Q: What does r2SCAN+rVV10 give for a shorted capacitor of wurtzite Al0.67Sc0.33N (0001) between Mo(110) electrodes (8 cation planes thick, ordered alloy with zigzag chains of the rarer cation, bcc Mo strained to fit the film, single domain, with 1/3 O added for each outermost cation at its top interface, polarized away from the top interface, at the interface that the polarization points toward) (remark: not checked against measurements; an interface reacted)?
A: The areal density of contacts from the film's N to the electrode's Mo is 1.2 per nm², the shortest length of contacts from the film's N to the electrode's Mo is 2.63 Å, the mean length of contacts from the film's N to the electrode's Mo is 2.63 Å, the areal density of contacts from the film's Al to the electrode's Mo is 16.9 per nm², the shortest length of contacts from the film's Al to the electrode's Mo is 2.74 Å and the mean length of contacts from the film's Al to the electrode's Mo is 2.96 Å.